[HSE06] V_O + NH near the interface of a-SiO2 on a-InGaZnO4 (model no. 2), 2.3 Å into the amorphous InGaZnO4 from interface 1 (remark: one site in one model; a metastable level; the glass itself may hold the carrier; the passivant doesn't stay bonded at the defect; includes a wider rearrangement of the stack; this method missed its lab check): trap energy E_T − E_V for the +2/+1 transition, with respect to the a-InGaZnO4 valence band = 2.25 eV, trap energy E_T − E_V for the +1/0 transition, with respect to the a-InGaZnO4 valence band = 0.93 eV
[HISS] an O vacancy near the interface of amorphous Al2O3 on amorphous InGaZnO4, 4.3 Å into the amorphous Al2O3 from interface 1, at a site bonded to 4 Al (remark: one site in one model; one charge is only metastable; includes a wider rearrangement of the stack; a lower structure may be missing; the same calculation in HSE06 missed its lab check): trap energy E_T − E_V for the +2/+1 transition, with respect to the a-InGaZnO4 valence band = 4.68 eV, trap energy E_T − E_V for the +2/0 transition, with respect to the a-InGaZnO4 valence band = 4.72 eV